r2SCAN meta-GGA run on YScIn [I4mm] finished: Fermi-level DOS projected onto Y 4d orbitals (per eV per Y atom) = 0.57, Fermi-level DOS projected onto Sc 3d orbitals (per eV per Sc atom) = 0.60, Fermi-level DOS projected onto In 5s orbitals (per eV per In atom) = 0.014, Fermi-level DOS projected onto In 5p orbitals (per eV per In atom) = 0.23
r2SCAN meta-GGA run on Ti4VIr5 [Pmmm] finished: volume per atom = 14.6 Å³ per atom
r2SCAN+rVV10 shifted to the HSE06 gap run on KLiReBr6 [P-31c] finished: n(0) = 1.93, electronic part of the relative permittivity (ε_el) = 3.72, real part of the complex refractive index at 589 nm = 2.01, optical anisotropy Δn in the long-wavelength limit = 0.025, optical birefringence at 589 nm = 0.040, Abbe number = 13
r2SCAN meta-GGA run on Zr3Ag2 [I4/mmm] finished: bulk modulus B_0 = 106 GPa
r2SCAN + spin-orbit coupling run on Ti2PtGa3 [P63/mmc] finished: local orbital moment on Ti for spin quantisation along the a axis = -0.008 μ_B, μ_orb of Ti (spins ∥ [120]) = -0.004 μ_B
r2SCAN+rVV10 run on AgAuTe [C2/m] finished: elastic modulus c44 = 27.6 GPa, elastic modulus c55 = 20.9 GPa, elastic modulus c66 = 9.7 GPa, elastic modulus c15 = -10.0 GPa, elastic modulus c25 = -12.8 GPa, elastic modulus c35 = -4.6 GPa
r2SCAN meta-GGA run on HfTi2Al3 [Cmmm] finished: ΔH_f = -0.42 eV per atom
r2SCAN meta-GGA run on Ni2RhZn6 [P-3m1] finished: absorption cross section per particle volume (C_abs/V) for a small sphere immersed in water, 400 to 700 nm = 20 μm²/μm³, absorption cross section per particle volume (C_abs/V) for a small sphere immersed in water, 700 to 1350 nm = 5.5 μm²/μm³
r2SCAN meta-GGA run on Ti2PtGa [P4/mmm] finished: imaginary part of the interband dielectric function at 3 eV = 12, imaginary part of the interband dielectric function at 5 eV = 12
r2SCAN+rVV10 run on C14H34N12O12S4 [P-1] finished: calculated VBM–CBM gap = 4.32 eV
r2SCAN meta-GGA run on LaFe2Ga2B [P4/mmm] finished: bulk modulus B_0 = 105 GPa
r2SCAN meta-GGA run on Ca3Ta3VN8 [R-3m] finished: absorption cross section per particle volume (C_abs/V) for a small sphere immersed in water, 400 to 700 nm = 7.4 μm²/μm³, absorption cross section per particle volume (C_abs/V) for a small sphere immersed in water, 700 to 1350 nm = 6.8 μm²/μm³
r2SCAN meta-GGA run on Zr6TiIn [P4/mmm] finished: d ln M/d ln V = 5.17, bulk modulus under hydrostatic loading = 96.0 GPa
r2SCAN+U shifted to the HSE06 gap run on CaCrO(AsO4) [P212121] finished: real part of the refractive index for E ∥ a at 589 nm = 1.97, refractive index at 589 nm for light polarized along b = 1.85, refractive index n in the crystallographic c direction at λ = 589 nm = 1.90
r2SCAN meta-GGA run on MnNiAs6 [C2/m] finished: largest magnetic moment from the spin density integrated over an atomic sphere = 2.73 μ_B, mean spin splitting ⟨ΔE_s⟩ of the filled bands (topmost 1 eV) = 0.121 eV, avg. spin splitting (CBM to CBM + 1 eV) = 0.085 eV, relative energy of the lowest-lying non-altermagnetic spin structure (lowest altermagnet taken as zero) = 20 meV per magnetic atom
r2SCAN meta-GGA run on Ba2Pd7In12 [P-6] finished: mean Bader effective charge Q_B of Ba = 1.25 e, mean Bader effective charge Q_B of Pd = -0.86 e, mean Bader effective charge Q_B of In = 0.30 e
r2SCAN meta-GGA run on ZnIn2GaSn2 [Ibam] finished: mean Bader effective charge Q_B of Zn = 0.08 e, mean Bader effective charge Q_B of In = 0.23 e, mean Bader effective charge Q_B of Ga = -0.02 e, mean Bader effective charge Q_B of Sn = -0.27 e
r2SCAN+rVV10 shifted to the HSE06 gap run on indium monoselenide [Pnnm] finished: real part of the refractive index for E ∥ a at 589 nm = 3.78, refractive index at 589 nm for light polarized along b = 4.62, refractive index n in the crystallographic c direction at λ = 589 nm = 3.54
r2SCAN meta-GGA run on YMgPt2Ge2 [P-3m1] finished: L* (CIELAB colour) = 71, redness (a*) = 8, b* (CIELAB color) = 7, CIELAB chroma C* = 11
r2SCAN meta-GGA run on Na5AgSi2S7 [C2/c] finished: Si–S nearest-neighbor distance = 2.11 Å, Ag–S nearest-neighbor distance = 2.58 Å, Na–S nearest-neighbor distance = 2.77 Å
r2SCAN meta-GGA run on La3Ni2Sn2 [Immm] finished: bare Drude plasma energy = 2.03 eV, lowest unscreened intraband plasma energy over electric-field directions = 1.42 eV, lowest-energy plasmon = 12.30 eV, α_s (opaque sample) = 49 %, VLT (10 nm film) = 31 %, bandwidth of hyperbolic dispersion = 0.00 eV
r2SCAN meta-GGA run on Ti3ZnAl2 [Cmmm] finished: unsigned quadrupole coupling constant (QCC) of Al = 9.08 MHz, highest zero-field quadrupole resonance frequency of the Al nuclei = 2.72 MHz
r2SCAN+rVV10 run on Na2TlCeSe4 [P2/m] finished: volume per atom = 26.1 Å³ per atom
r2SCAN meta-GGA run on MoRu3Si2 [P4/mmm] (remark: metallic, and in good metals electrons carry most of the heat) finished: Pugh's ratio B/G = 2.09, longitudinal elastic wave velocity (v_l) = 7.03 km s⁻¹, transverse sound velocity = 3.80 km s⁻¹, mean sound velocity v_m = 4.24 km s⁻¹, Debye characteristic temperature = 536 K, κ_min = 1.5 W m-1 K-1